When a neutral xenon interstitial defect in CsCdVCl$_{6}$ in P312, trigonal (27-atom host supercell) is calculated with r2SCAN+D3(BJ), the net spin moment of the cell is 6 μB and the largest spin moment on one atom is 1.812 μB.